Calculated properties

[GGA-PBEsol] Ti₂MnIr₂NiAl₂ [P-4m2, #115]: formation energy = -0.80 eV/atom